We ran DFT-HSE06 on the point defect Ti_i in α-SnO (μi = μi(pure element) for every species) (remark: an unsure finite-size correction; a lower state may be missing; a hybrid suits this metal reservoir poorly; not checked against measurements) and found that its formation energy (EF = Eg/2) is 0.15 eV, its formation energy (charge +2, Fermi level at VBM) is -0.18 eV and its formation energy (charge +1, Fermi level at VBM) is 0.05 eV.